Calculated properties

We ran LAK on r2SCAN geometries on an O atom (bonded to 3 In and 1 Zn; 3.93 Å from the defect) at interstitial H (charge -1; as a hydroxyl; nearest metals Zn at 2.4 Å, In at 2.6 Å, In at 2.6 Å, In at 2.7 Å and In at 2.9 Å) in amorphous In-Zn mixed oxide with a molar In-to-Zn ratio of 5:1 (remark: such values missed their lab check; a learned potential made the glass; metals trap two of the electrons, and in HSE06 such forms are almost never as stable as charge +1; includes a lasting rearrangement of the glass) and found that its C_Q(¹⁷O) is -2.14 MHz.